Computed values

compound & symmetry & functional & remark & E_mix (ref. Au₄SnGeSb₂ and Au₄SnSiSb₂, both Imma) [meV atom⁻¹] \\
\hline
ordered Au₂Sn₀.₅Si₀.₂₅Ge₀.₂₅Sb & C2/m, #12 & HISS & doubtful: the cell and its end members may not have kept one structure & 0.772 \\